Calculations on the bcc-Mo Σ11[11̄0](113) STGB with Ta impurities (areal solute density 1.01 atoms/nm²) with DFT-r2SCAN (remark: this method missed its lab check) yield a segregation energy from its most stable site in bulk Mo (negative if bound) (most stable site) of -0.42 eV.